| Compound | Case | Theory | Remark | E_a(from adsorbed state, 250 °C) in the Arrhenius rate law [eV] | log10(k/s⁻¹) from the adsorbed state at 250 °C |
|---|---|---|---|---|---|
| Si(100)-(2×1) surface with one NH2 and one H per dimer and all NH2 groups aligned on one side of the row | reaction MoOCl4 → MoCl4* + O*, lateral cell area 1.18 nm², under 10 Pa of gas | transition-state theory on rev-vdW-DF2//r²SCAN+rVV10 | this method missed its lab check on sticking probabilities; an electron probably moves on adsorption; with estimated vibrations | 0.94 | 4.8 |